DFT results

Formula; Space group; Case; Method; Remark; Result
amorphous Na2Si2O5; -; reaction Si-O + HF → Si-F + H-O of one molecule with one Si-O bond, at one 1.57 Å bond picked for a low transition state, with the attacked Si bonded to 4 O, and the leaving O to 1 Si and 3 Na at angles of 99°, 101° and 116° to the bond; r²SCAN+rVV10; "a learned potential made the glass; other bonds change too; the molecule falls apart with no barrier; the attacked bond doesn't fully break"; zero-point correction to the reaction energy (from the free gas and the empty glass) 0.07 eV
HfZrO4; Pc; Co on Hf's site, polar orthorhombic phase, Hf and Zr in alternate (001) planes, charge -1, spin 2, about C1 symmetry, nucleus: O with 2 Zr at 2.00 to 2.13 Å and 1 Co at 2.01 Å, 2.01 Å from the atom with the most spin; HSE06; -; net p spin on the atom (in its PAW sphere) 0.099 electrons
vapor-phase ligand-exchange reaction of Ti(N(CH3)2)4 with BCl3 to Ti(N(CH3)2)3Cl + BCl2N(CH3)2; -; -; transition-state theory with Eckart tunneling on PBE0-D3(BJ)//ωB97X-D3(BJ); "not checked against measurements; in ωB97M-V at 300 °C it's limited by collisions, so only an upper bound; overstated, as the saddle lies below the reactants"; "log10 of the rate constant in cm³ molecule⁻¹ s⁻¹ (100 °C, high-pressure limit) -9.6; log10 of the rate constant in cm³ molecule⁻¹ s⁻¹ (200 °C, high-pressure limit) -9.5; log10 of the rate constant in cm³ molecule⁻¹ s⁻¹ (300 °C, high-pressure limit) -9.5; log10 of the rate constant in cm³ molecule⁻¹ s⁻¹ (400 °C, high-pressure limit) -9.5"
the gas-phase oxidative addition Pt(CH3)2(CO)2 + HBr → PtH(CH3)2Br(CO)2; -; -; ωB97X-D3(BJ); the path may end in a higher isomer of the product; "reaction entropy at 298 K and 1 bar -145.8 J/(mol K); zero-point contribution to the reaction enthalpy 13.3 kJ/mol"
4H-SiC; P63mc; Si on C's site next to vanadium (V, which isn't a vacancy) on Si's site, 4H polytype, charge +2, spin 1/2, on the hexagonal site of C and the hexagonal site of Si, about Cs symmetry, nucleus: C with 4 Si at 1.84 to 1.89 Å, 3.68 Å from the atom with the most spin, mean of 2 alike; PBEsol on HSE06 geometries; -; "isotropic ¹³C hyperfine coupling a 6.29 MHz; axial ¹³C hyperfine coupling b (A∥ = a + 2b) 0.82 MHz; net spin on the atom (in its Voronoi cell) 0.005 electrons"
vacancy-compensated Ga-doped Pca2₁ Hf0.75Zr0.25O2, Ga on 12.5% of cation sites and vacancies on 3.12% of O sites; -; 0 GPa, Hf21Zr7Ga4O62 quasirandom supercell, single configuration; HSE06 on r²SCAN+rVV10 geometries; not checked against measurements; calculated band gap (counting any defect levels) 5.54 eV
N on O's site near the interface of amorphous Al2O3 on amorphous In3GaZn2O8; -; 2.4 Å into the amorphous In3GaZn2O8 from interface 1; r²SCAN; "one site in one model; shallow levels aren't counted; includes a wider rearrangement of the stack; a more oxidized form may be more stable; its depth differs with its charge"; "stable charge with the Fermi level at the VBM of amorphous In3GaZn2O8 5 e; stable charge with the Fermi level at the CBM of amorphous In3GaZn2O8 0.00 e"
polar orthorhombic (Pca21) Hf0.5Zr0.5O2 with Ca on 6.25% of the cation sites and Ta on 12.5% of the cation sites; -; stress-free, one quasi-random Hf13Zr13Ta4Ca2O64 cell, lowest unconstrained path found for polarization reversal in 32 formula units; HSE06 on r²SCAN+rVV10 geometries; not checked against measurements; switching barrier 36.7 meV per formula unit